In2Al2NP3 in Amm2, -4.5% biaxial strain in the (001) plane, other dimensions held by r²SCAN -> lowest zone-centre optic mode frequency (negative when imaginary) 36.09 cm⁻¹
HfTiSi2S8 in I-4m2, -2.25% uniaxial strain along [100] by PET-MAD-S 1.6 (machine-learned potential) -> volume per atom 20.0 Å³ per atom
NbPt in Amm2, +0.5% uniaxial strain along [001] by PET-MAD-S 1.6 (machine-learned potential) -> lowest zone-centre optic mode frequency (negative when imaginary) 80.83 cm⁻¹
NaCaLuH6 in P-6 by PBEsol+SOC (remark: doubtful) -> me* 1.07 mₑ
AgNi2VS4 in P-42m by HSE -> highest spin magnetic moment among all atomic sites 0.963 Bohr magnetons
Ba2SrAs2 in P-3m1 by HSE -> volume per atom 36.4 Å³ per atom
Cu2SnCl6 in R-3 by DFT-LDA -> me* 0.31 mₑ
IrSeF in R3m by PET-MAD-S 1.6+D3(BJ) (machine-learned potential) -> highest Γ-point phonon frequency of the simulation cell 302.5 cm⁻¹
MgGa2SiN4 in I-42m, at p = 6 GPa by r2SCAN+D3(BJ) -> volume per atom 10.5 Å³ per atom
Zn7S2Se3Te2 in R3m by HSE12s -> theoretical bandgap energy 1.35 eV
K2C4N4IBr in C2/m by r²SCAN -> compression modulus 12 GPa
BaCa3Pd in Pm-3m by GGA-PBEsol -> lowest zone-centre optic mode frequency (negative when imaginary) 40.10 cm⁻¹, λep 0.270, electronic mean free path at T = 300 K 6.361 nm